First-principles data

Within r2SCAN+rVV10, the band of the C-C stretch of CH3 bonded to C (mixed with the antisymmetric N-C stretch of CH2 bonded to C and N; rock of CH3 bonded to C; one mode per cell) at the reacting site after the step O-SiMe3* + SiH2(NEt2)2 → O-SiH2(NEt2)* + SiMe3(NEt2) (earlier: SiMe3(NMe2) binds at O-H and loses NMe2 as HNMe2) on OH-terminated α-cristobalite SiO2(101) with 4.9 single Si-OH groups per nm² (1.6 nm² cell) (remark: not checked against measurements; the product may have lower forms) is found to have an out-of-plane IR intensity per cell of 7.0 km/mol.